Calculated properties

the FeB-type NiY(100) surface (Y termination above Ni) was studied in r²SCAN, where its surface energy equals 1.45 J/m2.
Sn on In's site in InGaS3 [Cmc21] (in the growth that favours it most) was studied in r²SCAN+rVV10 with HSE06 band edges, where its ΔE_f(q = +1) with the Fermi energy at the VBM equals -1.25 eV, its ΔE_f(q = 0) with the Fermi energy at the VBM equals 0.69 eV and its ΔE_f(q = -1) with the Fermi energy at the VBM equals 2.85 eV.